Calculated properties

* LaEuZnTaO6 in Pc, no. 7: r²SCAN (remark: the magnetic order is undecided) magnetization M 0.70 μB/atom
* NbCoRu in P63/mmc, no. 194: r²SCAN magnetization M 0.00 μB/atom
* YCuSb in P63/mmc, no. 194: r²SCAN magnetization M 0.00 μB/atom
* filled skutterudite BaFe4Sb12: r²SCAN magnetization M 0.00 μB/atom
* HfZr3Se2 in P4mm: r²SCAN magnetization M 0.00 μB/atom
* Cs3BAs2 in C2/c, no. 15: r²SCAN+rVV10 magnetization M 0.00 μB/atom
* NaBiS2 in Ccc2, no. 37: r²SCAN magnetization M 0.00 μB/atom
* B2S2O9 in C2, no. 5: r²SCAN+rVV10 magnetization M 0.00 μB/atom